Calculated properties

We ran ωB97X-D3(BJ) on an intermediate of the gas-phase protolysis Ru(C2H5)Cp(CO)2 + H2O2 → Ru(OOH)Cp(CO)2 + C2H6 (singlet, in which the incoming O or N is bound to a CO's carbon) and found that its Ru-C distance (bond that the reaction breaks) is 2.62 Å, its Ru-C Mayer bond order (bond that the reaction breaks) is 0.24, its H-O distance (bond that the reaction breaks) is 2.91 Å, its H-O Mayer bond order (bond that the reaction breaks) is 0.00, its Ru-O distance (bond that the reaction forms) is 2.88 Å and its Ru-O Mayer bond order (bond that the reaction forms) is 0.04. We ran ωB97X-D3(BJ) on the transition state of the gas-phase ligand exchange Ru(CH3)Cp(CO)2 + GeH4 → RuHCp(CO)2 + GeH3CH3 (singlet path, step 1 of 2) and found that its Ru-C distance (bond that the reaction breaks) is 2.16 Å, its Ru-C Mayer bond order (bond that the reaction breaks) is 0.85, its Ge-H distance (bond that the reaction breaks) is 1.97 Å, its Ge-H Mayer bond order (bond that the reaction breaks) is 0.18, its Ru-H distance (bond that the reaction forms) is 1.57 Å and its Ru-H Mayer bond order (bond that the reaction forms) is 0.71.